DFT results

Compound; Space group; Case; Theory; Remark; Result
AlBiSc₂O₆; #146; -; PBE; -; reciprocal of the direction-averaged inverse hole effective mass 2.715 m_e
ZnCdMgS₃; #156; -; PW91; doubtful; reciprocal of the direction-averaged inverse hole effective mass 0.665 m_e
GeSe; -; two-dimensional crystal, +0.8% equibiaxial in-plane strain; LDA; -; "reciprocal of the direction-averaged inverse hole effective mass 0.125 m_e; strain energy 1.048 meV per atom; mean in-plane stress (σxx + σyy)/2 (negative in compression) 0.591 N/m"
AlFeBi₂O₆; #146; -; PW91; doubtful; reciprocal of the direction-averaged inverse hole effective mass 4.489 m_e
Sn₂PbBaO₆; #123; under uniaxial strain of +1% in the [001] direction, other dimensions fixed; r2SCAN; doubtful; reciprocal of the direction-averaged inverse hole effective mass 1.448 m_e
SnHf₃S₈; #164; -; rVV10; -; reciprocal of the direction-averaged inverse hole effective mass 0.736 m_e
Zn4Ta2O9; P-3c1; -1% biaxial strain in the (0001) plane; LDA; -; "reciprocal of the direction-averaged inverse hole effective mass 1.452 m_e; strain energy 2.536 meV per atom; direction-averaged in-plane stress σip (positive for tension) -3.647 GPa"
Sn₂GeSiO₈; #65; uniaxial [010] strain of -1%; PBEsol; -; "reciprocal of the direction-averaged inverse hole effective mass 1.340 m_e; strain energy 1.607 meV per atom; longitudinal stress in uniaxial tension (+) or compression (−) -4.568 GPa"